Calculated properties

scandium titanium nitride (Sc2TiN3) (space group P-3m1) by LAK -> theoretical energy gap 0.00 eV
titanium iridium silicide (TiIrSi) (space group P-62m) by GGA-PBEsol -> formation enthalpy -1.01 eV/atom
L10 TiIr, +1.6% uniaxial strain along [110], other dimensions held by HSEsol -> theoretical energy gap 0.00 eV; vs measured: unstrained TiIr (phase not stated): band gap 0 eV (a metal, no gap)
CuAuSn8 intermetallic (space group C222), -0.8% biaxial strain in the (010) plane by r²SCAN -> first-shell Au bond distance (max.) 2.888 Å, ε_⊥ (normal to the (010) plane) 0.765 %
TiOsFeAl intermetallic (space group F-43m), +1.2% biaxial strain in the (001) plane by PBEsol+SOC -> theoretical energy gap 0.00 eV
LaScAl2O6 (space group Imm2), +1.6% biaxial strain in the (001) plane by vdW-DF -> harmonic mean of the directional hole effective masses 1.242 m₀
Na2Zn2AsP (space group P-4m2) by r²SCAN -> formation enthalpy -0.37 eV/atom
spinel Y2CdS4 by r²SCAN -> harmonic mean of the directional hole effective masses 0.566 m₀
LaCe2In2 intermetallic (space group Imm2) by r²SCAN -> density of electronic states g(E) within roughly 0.2 eV on either side of the Fermi level 1.102 states/eV per atom, spin polarization near the Fermi level 48.18 %, largest local spin magnetic moment μ_spin 0.927 μB
Zr4SSe6Te (space group Cm) by rev-vdW-DF2 -> formation enthalpy -1.20 eV/atom
chromium vanadium phosphide (CrV3P4) (space group Pm) by PET-OMat-S (machine-learned potential) -> formation enthalpy -0.76 eV/atom
Ni2AuIn intermetallic (space group Fm-3m) by MGGAC -> density of electronic states g(E) within roughly 0.4 eV on either side of the Fermi level 0.577 states/eV per atom
scandium silver chromium selenide (Sc3Ag3CrSe8) (space group R-3m) by r²SCAN -> density of electronic states g(E) within roughly 0.4 eV on either side of the Fermi level 0.438 states/eV per atom, spin polarization near the Fermi level 14.06 %, largest local spin magnetic moment μ_spin 3.032 μB
La3Si4Sn2 (space group C2/m), on the lattice of La3Ga4Sn2 by WC -> density of electronic states g(E) within roughly 0.2 eV on either side of the Fermi level 0.572 states/eV per atom
chromium iron hydride (CrFeH) (space group Pmma) by HISS -> density of electronic states g(E) within roughly 0.2 eV on either side of the Fermi level 0.480 states/eV per atom
BaSrHgPb intermetallic (space group F-43m) by LDA -> formation enthalpy -0.67 eV/atom